First-principles data

Within r2SCAN, lithium magnesium borate (#8) is found to have an enthalpy of formation of -2.65 eV atom⁻¹.

Within r2SCAN+U, Ba2CoMoO6 (Fm-3m) is found to have an enthalpy of formation of -2.50 eV atom⁻¹.